DFT results

Within TASK, 4H-silicon carbide (-3% biaxial strain in the (0001) plane) is found to have a direction-averaged hole mass m_h (harmonic mean) of 0.661 m_0. As measured, unstrained SiC (4H, P63mc) has a hole mass of 1 m_e (300 K). Within PBE, AuKO5 in Ibam, orthorhombic (remark: doubtful) is found to have a direction-averaged hole mass m_h (harmonic mean) of 3.944 m_0.